crystal; functional; remark; harmonic Gibbs free energy of adsorption at 10 Pa and 200 °C [eV]; harmonic Gibbs free energy of adsorption at 10 Pa and 300 °C [eV]; harmonic Gibbs free energy of adsorption at 10 Pa and 400 °C [eV]
CH4 adsorbed on Ru/Si-terminated CsCl-type RuSi(110); rev-vdW-DF2; this method missed its lab check on binding energies; 0.67; 0.82; 0.97
HCHO adsorbed on HfN(100) exposing both Hf and N atoms; optB88-vdW//rev-vdW-DF2; "the same calculation in rev-vdW-DF2 missed its lab check on binding energies; the program warned about an electronic state"; -1.28; -1.03; -0.77
MoOI2 adsorbed on Mo(110); RPBE//rev-vdW-DF2; "the same calculation in rev-vdW-DF2 missed its lab check on binding energies; some starts fell apart, so it may be short-lived"; -2.65; -2.34; -2.04
HCN adsorbed on the Ru (10-11) facet; RPBE//rev-vdW-DF2; the same calculation in rev-vdW-DF2 missed its lab check on binding energies; -0.37; -0.11; 0.14